At the CCSD(T)//ωB97X-D3(BJ) level, the gas-phase dissociative ionization e⁻ + GeCl2(NHMe2) → GeCl2 + HNMe2⁺ + 2 e⁻ (remark: not checked against measurements) shows a reaction threshold energy from thermochemistry at 0 K of 9.50 eV.

According to CCSD(T)//ωB97X-D3(BJ), the gas-phase ion-pair formation e⁻ + SiEt(NMe2) → SiEt⁻ + NMe2⁺ (rearranged) + e⁻ (remark: not checked against measurements) has a reaction threshold energy from thermochemistry at 0 K of 8.89 eV.

At the ωB97M-V//ωB97X-D3(BJ) level, the gas-phase dissociative ionization e⁻ + P(NH2)(OtBu)2 → P(NH2)(OtBu)⁺ + OtBu + 2 e⁻ (remark: not checked against measurements) shows a reaction threshold energy from thermochemistry at 0 K of 9.68 eV.

At the B2GP-PLYP-D3(BJ)//ωB97X-D3(BJ) level, the gas-phase dissociative electron attachment e⁻ + Nb(O)H(OiPr)2 → NbH(OiPr)2⁻ + O (remark: not checked against measurements; a ground state's spin is unsure; spin-contaminated; an electronic state is unsure) shows a reaction threshold energy from thermochemistry at 0 K of 7.88 eV.